First-principles data

Crystal & Symmetry & Functional & Calculated band gap E$_{g}$ [eV] \\
\hline
YScCl$_{3}$ & C2/m & HSE & 1.24 \\
magnesium thioindate & I$\bar{4}$ & r²SCAN & 2.49 \\
Lu$_{3}$Ge$_{2}$F$_{17}$ & P$\bar{1}$ & HSE & 7.73 \\
KCaCoH$_{6}$ & F$\bar{4}$3m & evGW0 & 3.75 \\